compound & space group & case & functional & remark & result \\
\hline
baddeleyite-type HfO$_2$ & - & Mg at the Hf position neighboring S at the O position, net charge +1, electron spin 1/2, host O site with 3 bonds to Hf averaging 2.08 Å, symmetry close to C1 & PBEsol on HSE06 geometries & this charge is never the stable one & sum of Hf atomic spin populations 0.04 electrons; sum of Mg atomic spin populations 0.00 electrons; sum of O atomic spin populations 0.43 electrons; sum of S atomic spin populations 0.53 electrons \\
amorphous In-Zn oxide (In:Zn = 2:1) & - & Zn atom (bonded to 4 O; to 5 O without the defect; 2.31 Å from the defect) at an O vacancy (charge +2; the missing O was bonded to 4 In and 1 Zn; nearest metals Zn at 2.3 Å, In at 2.4 Å, In at 2.4 Å, In at 2.5 Å and In at 2.8 Å) & LAK on r2SCAN geometries & such values missed their lab check; a learned potential made the glass; includes a lasting rearrangement of the glass & ⁶⁷Zn NQCC (C_Q) -10.2 MHz \\
amorphous gallium zinc oxide with an atomic Ga:Zn ratio of 5:1 & - & O atom (neighbours Ga at 1.84 Å (which has 4 O), Ga at 1.87 Å (4 O), Ga at 1.88 Å (5 O); 1.93 Å from the defect) at an O vacancy (charge +2; the missing O was bonded to 3 Ga; nearest metals Ga at 2.0 Å, Ga at 2.1 Å, Ga at 2.7 Å, Ga at 2.9 Å and Ga at 3.3 Å), smeared by 1 eV, energy axis anchored to the peak position measured for ZnO & LAK with a full core hole on r2SCAN geometries & such values missed their lab check; a learned potential made the glass; includes a lasting rearrangement of the glass & rising-edge energy at 0.25 Mb in the O K-edge absorption spectrum 533.15 eV; E$_{centroid}$ (O K-edge XAS, 528–548 eV) 538.84 eV; energy of the 1st of 3 peaks in the oxygen K-edge X-ray absorption spectrum 535.3 eV; absorption peak position E$_{peak}$ at the O K edge (peak 2 of 3) 537.5 eV; position of the 3rd of 3 oxygen K-edge X-ray absorption peaks 544.3 eV \\
CHCHCCHCC(ads) → CCHCC(ads) + C$_2$H$_2$(ads) on Ir(100) & - & - & harmonic transition-state theory on RPBE//rev-vdW-DF2 & - & log10 of the forward rate coefficient in s⁻¹ at 200 °C -0.2; log10 of the forward rate coefficient in s⁻¹ at 300 °C 2.1; log10 of the forward rate coefficient in s⁻¹ at 400 °C 3.8; common logarithm of the rate constant of the back reaction in s⁻¹ per site, at 300 °C and unit coverages 1.8 \\
cleavage of EtCp from Al(CH$_3$CH(CH$_2$)CH$_3$)2(EtCp)*, giving adsorbed Al(CH$_3$CH(CH$_2$)CH$_3$)2* and EtCp*, on Al/Ru-terminated RuAl(110) & - & - & r2SCAN+rVV10//rev-vdW-DF2 & the same calculation in rev-vdW-DF2 missed its lab check; an adsorbate's ring lies on the surface, and has nearly left its metal; the slab's lower magnetic state isn't used & forward activation barrier from the adsorbed reactant 0.35 eV \\
gaseous Ru(EtCp)Et(CO) & - & name: carbonyl(ethyl)(ethylcyclopentadienyl)ruthenium & G0W0@ωB97X-D3(BJ)//ωB97X-D3(BJ) & not checked against measurements & binding energy of occupied level 13, counted from the highest, with levels of like energy grouped 14.6 eV; binding energy of occupied level 14, counted from the highest, with levels of like energy grouped 14.6 eV; binding energy of occupied level 15, counted from the highest, with levels of like energy grouped 14.8 eV; binding energy of occupied level 16, counted from the highest, with levels of like energy grouped 15.6 eV; binding energy of occupied level 17, counted from the highest, with levels of like energy grouped 16.9 eV; binding energy of occupied level 18, counted from the highest, with levels of like energy grouped 17.8 eV \\
vapor-phase SiHCl insertion into a bond of WCl$_5$ producing W(SiHCl$_2$)Cl$_4$ & - & - & ωB97X-D3(BJ) & the bond is only partly broken in the product & S(products) − S(reactants) at 298 K and 1 bar -165.2 J/(mol K); ZPE correction to ΔH$_{rxn}$ 11.9 kJ/mol \\
amorphous SiO$_2$ surface bearing 1.4 free OH groups per square nanometer & - & etch step (*O)2SiF2 + HF(g) → (*O)SiF3 + *OH (HF breaking the Si-O back bond, with a neighbouring group of the surface as the proton's relay; once the site has reacted with 1 HF), 1.45 nm² slab cell, reaction at the Si with starting bonds of 1.58 and 1.58 Å to F and 1.59 and 1.60 Å to O, of which the 1.60 Å one is cleaved & RPBE//r2SCAN+rVV10 & r2SCAN+rVV10 missed its lab check on barriers; in some methods the barrier is that of a needless saddle; one patch of a glass that a learned potential made; one site of one small amorphous model; other bonds change too; the surface is metastable, as it has a lower form & barrier height ΔE‡ above the adsorbed pre-reaction complex 1.30 eV; ΔE‡_overall (maximum of E$_j$ − E$_i$ with state j after state i) 1.31 eV \\
Ru diffusion along the Σ3 (111)[1-10] symmetric tilt grain boundary in fcc Rh & - & - & DFT-PBEsol & the same calculation in r2SCAN missed its lab check; not relaxed in its magnetic state & change in diffusion activation energy from bulk to boundary (direction of lowest activation energy) -0.52 eV; activation energy in the easiest direction minus the bulk value, plus the segregation energy -0.54 eV \\
gas-phase protolysis Rh(CH2CHCHCH2)Cp + CH3C(O)OH → Rh(CH2CHCHCH2)(CH3C(O)O) + CpH & - & - & ωB97M-V//ωB97X-D3(BJ) & this method missed its lab check on activation energies & activation enthalpy ΔH‡ at 298 K for the singlet pathway from isolated reactants 117.6 kJ/mol \\
single Si vacancy in the near-interface region of SiO$_2$ on (111)-oriented Si & - & Si side of interface 2, 4.7 Å in, site bound to 4 Si & TASK & one site in one model; the same calculation in HSE06 missed its lab check & Hubbard U of the defect level, U_eff, with q = 0 as the middle charge state 1.06 eV; Hubbard U of the defect level, U_eff, with q = -1 as the middle charge state 0.53 eV \\
a-In-Ga-O (In:Ga = 2:1) containing an Cl_i defect & - & where at net charge -1 it sits as a chloride ion forming a 2.28 Å Cl–Ga bond plus 2.78 Å and 2.86 Å Cl–In bonds, electron chemical potential at the CBM, referred to (1/2)Cl$_2$ & HISS & a learned potential made the glass; not checked against measurements; one site in one model & formation energy of the defect in the -1 charge state -0.76 eV \\
Ga-site vacancy close to the interface of SiO$_2$ on the polar GaN faces & - & 6.0 Å into GaN from interface 1, Ga-polarity (0001) face of GaN touching SiO$_2$, 4 bonds to N & TASK & one site in one model; one charge is only metastable; the defect moves or rebonds away from this site; the same calculation in HSE06 missed its lab check & E(+1/0) − E$_V$, with E$_V$ of GaN -0.66 eV \\
Si(100)-(2×1) with 0.5 ML NH$_2$ and 0.5 ML H (one of each on every dimer, NH$_2$ all on one side of the row) & - & band of the scissor of CH2 bonded to C and N (mixed with the antisymmetric deformation of CH3 bonded to C; 2 modes per cell) at the reacting site after the step N-H* + Hf(NEtMe)4 → N-Hf(NEtMe)3* + HNEtMe, simulation cell of 1.2 nm² & DFT-PBEsol & not checked against measurements; the product may have lower forms & IR intensity per cell with the field normal to the surface 2.9 km/mol \\
β-Ga$_2$O$_3$ & C2/m & C at the O position neighboring Fe at the Ga position, charge +1, spin 2, on the Ga site with 6 O at a mean 2.00 Å and the O site with 3 Ga at a mean 1.87 Å, about Cs symmetry, nucleus: Ga with 4 O at 1.83 to 1.86 Å, 3.35 Å from the atom with the most spin, mean of 2 alike & DD-PBE0 on HSE06 geometries & may be spin-contaminated & ⁶⁹Ga nuclear quadrupole coupling eQV_zz/h 16.9 MHz; spin-up minus spin-down electron count in the atom's Voronoi cell 0.006 electrons \\
tetragonal (P42/nmc) Hf0.5Zr0.5O2 with Ca on 3.12% of the cation sites, compensating vacancies on 1.56% of the O sites and uncompensated vacancies on 1.56% of the O sites & - & stress-free, one quasi-random Zr16Hf15CaO62 cell & DFT-PBEsol & not checked against measurements & direction-averaged optical permittivity 5.57 \\
free-standing (001) slab of monoclinic (P21/c) HfO$_2$ with 6 cation layers & - & p(2×1), clean surfaces, 2 Nd on Hf sites plus 1 O vacancy per 53 Å², dopants one cation layer below the surface & one-shot HSE06 on r2SCAN+rVV10 orbitals and geometries & the same calculation in r2SCAN+rVV10 missed its lab check; the doped film is only metastable with the dopants in the middle & segregation energy from the film center, negative if favorable -0.253 eV per Nd \\
amorphous In-Ga-Zn oxide (In:Ga:Zn = 1:1:2) & - & Zn atom (bonded to 4 O and 1 H; to 4 O without the defect; 2.18 Å from the defect) at interstitial H (charge -1; as H on metal; nearest metals Ga at 1.7 Å, Zn at 2.2 Å, In at 2.2 Å, Zn at 2.8 Å and In at 3.1 Å) & LAK on r2SCAN geometries & such values missed their lab check; a learned potential made the glass; usually not the lowest form at this charge & ⁶⁷Zn NQCC (C_Q) 12.7 MHz \\
reaction Ti(N(CH3)2)3(Cp)* → Ti(N(CH3)2)3* + (Cp)* on Si-terminated C54-TiSi2(111) precovered with 13.2 H per nm² & - & A = 1.82 nm² & rev-vdW-DF2 & this method missed its lab check on clean surfaces' barriers; the surface itself rearranges; counts from the reactant's rearranged layer; the top may be too high, as its layer is in a higher form than the reactant's; the search may have missed a lower arrangement of the layer; may include a further rebuilding of the surface & E$_{TS}$ − E(gas-phase reactant) 0.83 eV \\
six-coordinate site of α-AlF$_3$(01-12) & - & reaction Al* + 3 F* + CH3SH(g) → Al vacancy + AlF2(SCH3)(g) + HF(g) at a top Al atom (originally bonded to 6 F), cell area 1.92 nm² & HSE06-D3(BJ)//r2SCAN+rVV10 & r2SCAN+rVV10 missed its lab check on which materials etch & overall reaction energy per atom removed 5.93 eV \\
AlCl2* + CuI* → AlCl2I* + Cu* step on the (001) facet of the η2 phase of CuAl with Al/Cu termination, Miller indices referred to axes b < c < a & - & - & rev-vdW-DF2 & this method missed its lab check; the saddle is only one stage's, and another may be higher; DFT didn't follow the whole path & activation energy relative to the separately adsorbed reactants 0.41 eV \\
SiH$_3$CH$_3$* → CH$_3$* + SiH$_3$* on silicon-terminated tetragonal MoSi$_2$(112) with 16.9 preadsorbed F/nm² & - & A = 1.24 nm² & r2SCAN+rVV10//rev-vdW-DF2 & the same calculation in rev-vdW-DF2 missed its lab check on clean surfaces' barriers; the layer has a lower arrangement that the search missed; the surface itself rearranges; the layer rearranges into a higher form than its reference, and a lower one may exist; may include a further rebuilding of the surface & E$_{TS}$ − E(gas-phase reactant) 3.31 eV \\
metal-ferroelectric-metal stack of (111)-oriented Pca2_1 Hf$_{0.5}$Zr$_{0.5}$O$_2$ and Ir(111) electrodes at zero bias & - & 6 cation planes thick, ordered alloy, fcc Ir strained to fit the film, abrupt single-domain model, polarization counted from cubic fluorite, with 1/2 O removed and 1/2 F added for each outermost cation at its top interface, polarized toward the top interface & RPBE on r2SCAN+rVV10 geometries & not checked against measurements; includes any change in the interface's reconstruction & energy change from the stoichiometric interface (relative to O2 and F2 at 0 K, uncorrected) -0.45 eV per O replaced \\
Ge(111), each top Ge atom capped by one H, after adsorption of 1.6 HCl nm⁻² & - & reaction HCl(g) → HCl(surface, split or whole), cell area 1.25 nm² & rev-vdW-DF2//r2SCAN+rVV10 & r2SCAN+rVV10 missed its lab check on metals; a rebuilt layer, which a real surface needn't reach & mean energy of reaction for building up this coverage from zero -0.14 eV; mean ΔE$_{rxn}$ from 0.8 nm⁻² up to this coverage -0.29 eV \\